SnGeC6 (P3m1) by HSE06 => volume 9.7 Å³ per atom
YGe (P21/m) by vdW-DF2 => volume 24.7 Å³ per atom
NiPt2Co (P4/mmm) by PBEsol => total magnetic moment per atom 0.87 μB per atom
HgGa4P4Se (R3m), +1.5% biaxial strain in (0001), no Poisson relaxation by HSE06 => computed bandgap energy 1.52 eV
Zr2AuC (P63/mmc) by r2SCAN => intrinsic resistivity at 300 K 59.7 μΩ·cm
Mg2CoPtCu4 (I4/mmm) by PBEsol+SOC (remark: not the ground state) => computed bandgap energy 0.00 eV
BaGeF6 (R-3m) by HSE06 => ΔHf -3.25 eV per atom
CaCuAl6 (P4/mmm) by r2SCAN => density 2.943 g/cm^3, average nearest-neighbour interatomic distance 2.614 Å, lattice parameter a 4.182 Å, c-axis length 8.568 Å, average distance from the Cu site to its 8 nearest neighbors 2.516 Å
SnHgS2 (P3m1) by r2SCAN (remark: doubtful: it relaxed to a cell whose proportions differ from the given one's by over 8%; without LO-TO splitting) => ω_max(Γ) 350 cm-1
Ba2SeTe (R-3m) by PBEsol => static relative permittivity 13.4
In2GaAlAs3P (Cm) by r2SCAN => average distance d_avg from As to the 4 nearest atoms 2.535 Å
RuPt2 (I4/mmm) by PBEsol => near-Fermi-level density of states (DOS, window half-width ≈ 0.2 eV) 1.099 states/eV per atom, Fermi velocity averaged over the Fermi surface 3.445 10⁵ m/s
alpha-PbO, biaxial ε∥ = +3%, (110) plane by rVV10 => lowest zone-center optical phonon frequency (negative if imaginary) 75.22 cm-1
BaSrInGaAl2 (Imm2) by PET-OMat-S (machine-learned potential) => speed of sound (shear waves, polycrystal) 2.017 km s⁻¹, Debye temperature from elastic constants 217.1 K
TaCu3 (Pm-3m) by rev-vdW-DF2 => volume 13.7 Å³ per atom
BaSr2Y4O9 (R3) by r2SCAN => ΔHf -3.49 eV per atom
Al3N2As (I-4m2) by PBEsol => near-Fermi-level density of states (DOS, window half-width ≈ 0.2 eV) 0.120 states/eV per atom, Drude plasma frequency for light polarized along c 1.121 eV, c-axis resistivity–mean free path product 148.8 10⁻¹⁶ Ω m²
Sr2Cu3O5 (Cmmm) by r2SCAN => ΔHf -1.68 eV per atom
LaAlF6 (Fm-3m) by HSE06 => volume 17.7 Å³ per atom
Bi2OS2 (P4/nmm), +6.75% shear strain between [001] and [100] by r2SCAN+D3(BJ) => lowest zone-center optical phonon frequency (negative if imaginary) 22.95 cm-1
NiCuTe (F-43m), at p = 10 GPa by HSE06 (remark: without LO-TO splitting) => ω_max(Γ) 253 cm-1
half-Heusler DyPdBi by optB86b-vdW+U (remark: not the ground state) => total magnetic moment per atom 1.63 μB per atom
VNiSb (F-43m), at p = 2.5 GPa by LDA (remark: without LO-TO splitting) => ω_max(Γ) 247 cm-1
Cs2Na2TiTe4 (C222) by PBEsol => hole effective mass (harmonic mean over directions) 0.822 mₑ